Computed values

When NaLiRaSnSe₄ [I-4] (uniaxially strained by +3.6% along [001]) is calculated with PBEsol, the atomic volume is 29.0 Å³ per atom.
We ran LDA on Ga₂Al₃N₃P₂ [R3m] and found that its atomic volume is 13.8 Å³ per atom.
When Pd₂Ga₂Al [P-3m1] is calculated with PET-OMat-S (machine-learned potential), the atomic volume is 16.7 Å³ per atom.
When SrCaNi₂C₂ [Fmmm] is calculated with r2SCAN, the atomic volume is 16.8 Å³ per atom.